Computed values

AlCl₃ adsorbed on AlN(10-10) with one OH on each top Al and one H on each top N, molecular adsorption, coverage 1.08 nm⁻² | r²SCAN+rVV10 (remark: the surface is metastable, as it has a lower form; a bond of the surface opens) | distortion energy of the surface on adsorption: 2.72 eV | adsorbate preparation energy: 0.86 eV | interaction term of the adsorption energy, with adsorbate and surface in their deformed geometries: -5.87 eV | nonlocal dispersion contribution to the adsorption energy: -0.33 eV | adsorption ΔZPE: 0.04 eV | ω<sub>max</sub> of the adsorbate (harmonic): 999 cm^-1
H<sub>2</sub>Se adsorbed on the α-quartz SiO<sub>2</sub> (0001) surface (9.7 geminal silanols nm⁻²), molecularly adsorbed at 0.70 per nm² | r²SCAN+rVV10 | distortion energy of the surface on adsorption: 0.01 eV | adsorbate preparation energy: 0.00 eV | interaction term of the adsorption energy, with adsorbate and surface in their deformed geometries: -0.28 eV | nonlocal dispersion contribution to the adsorption energy: -0.13 eV | adsorption ΔZPE: 0.03 eV | ω<sub>max</sub> of the adsorbate (harmonic): 2435 cm^-1
CF<sub>2</sub> on hydroxylated bixbyite Y<sub>2</sub>O<sub>3</sub>(111) with 3.1 bridging OH per nm², molecularly adsorbed at 0.52 per nm² | r²SCAN+rVV10 (remark: at best metastable, as a reacted form is lower in r2SCAN+rVV10) | distortion energy of the surface on adsorption: 0.83 eV | adsorbate preparation energy: 1.06 eV | interaction term of the adsorption energy, with adsorbate and surface in their deformed geometries: -4.37 eV | nonlocal dispersion contribution to the adsorption energy: -0.20 eV | adsorption ΔZPE: 0.06 eV | ω<sub>max</sub> of the adsorbate (harmonic): 1144 cm^-1
1,2,4-triazole adsorbed on Si(100)-(2×1), with one H on each dimer atom, molecularly adsorbed at 0.85 per nm² | r²SCAN+rVV10 | distortion energy of the surface on adsorption: 0.01 eV | adsorbate preparation energy: 0.00 eV | interaction term of the adsorption energy, with adsorbate and surface in their deformed geometries: -0.29 eV | nonlocal dispersion contribution to the adsorption energy: -0.16 eV
imidazole adsorbed on amorphous Al2O3 with 7.2 OH per nm², molecularly adsorbed at 0.90 per nm² | r²SCAN+rVV10 (remark: one small patch, and a learned potential made the glass; the surface is metastable, as it has a lower form) | distortion energy of the surface on adsorption: 0.66 eV | adsorbate preparation energy: 0.05 eV | interaction term of the adsorption energy, with adsorbate and surface in their deformed geometries: -2.26 eV | nonlocal dispersion contribution to the adsorption energy: -0.26 eV
2,2,6,6-tetramethyl-3,5-heptanedione (enol) adsorbed on TiN(111), with a full layer of NH in the places of the next N, coverage 0.68 per nm², intact | r²SCAN+rVV10 (remark: an idealized termination) | distortion energy of the surface on adsorption: 0.04 eV | adsorbate preparation energy: 0.08 eV | interaction term of the adsorption energy, with adsorbate and surface in their deformed geometries: -0.94 eV | nonlocal dispersion contribution to the adsorption energy: -0.68 eV
SiCl<sub>4</sub> over fluorinated rutile GeO<sub>2</sub>(110) bearing F at 5.6 nm⁻² in terminal and 5.6 nm⁻² in bridging sites, molecularly adsorbed at 0.93 per nm² | r²SCAN+rVV10 | distortion energy of the surface on adsorption: 0.00 eV | adsorbate preparation energy: 0.00 eV | interaction term of the adsorption energy, with adsorbate and surface in their deformed geometries: -0.38 eV | nonlocal dispersion contribution to the adsorption energy: -0.30 eV | adsorption ΔZPE: 0.01 eV | ω<sub>max</sub> of the adsorbate (harmonic): 620 cm^-1
MeSH adsorbed on bare Cu(111), molecularly adsorbed at 1.14 per nm² | r²SCAN+rVV10 | distortion energy of the surface on adsorption: 0.05 eV | adsorbate preparation energy: 0.01 eV | interaction term of the adsorption energy, with adsorbate and surface in their deformed geometries: -0.92 eV | nonlocal dispersion contribution to the adsorption energy: -0.28 eV | adsorption ΔZPE: 0.03 eV | ω<sub>max</sub> of the adsorbate (harmonic): 3139 cm^-1